{"compound": "aqueous [FeF2(OH)(H2O)3]", "system": "octahedral, sextet", "method": "B3LYP-D4/C-PCM with 12 explicit outer waters", "average bond distance r(Fe–F) [Å]": 1.927, "average iron–hydroxide bond distance [Å]": 1.937, "d_avg(Fe–OH₂) [Å]": 2.130, "hydrogen-bond number NHB (donor: solute, acceptor: outer waters)": 7, "nHB accepted from outer-shell waters": 5}